Computed values

compound, case, functional, remark, calculated Δ(EC − EV) on doping for the host-like band edges [eV]
AlP (F-43m) with C on 3.12% of the Al sites (7.6×10²⁰ cm⁻³), "periodic array of neutral dopants, at the undoped r2SCAN lattice, no spin-orbit coupling", LAK on r²SCAN geometries, not checked against measurements; other states lie between the host-like edges, -0.040